Computed values

Compound; Space group; Case; Method; Result
hexagonal Zr2NiZn3(10-10) slab; P6_3/mmc, No. 194; 13.2 Å film; BEEF-vdW; computed electronic band gap 0.00 eV
monoclinic Ba2SiO2S2(010) slab; P2_1/m, No. 11; 12.1 Å film; PBEsol; electron affinity 2.26 eV